Calculated properties

[r2SCAN meta-GGA] cubic Na4I3F [Pm-3m, cubic] (remark: doubtful: it includes the strain energy of another functional's geometry): E_mix (ref. NaI and NaF, both Fm-3m) = 215.6 meV/atom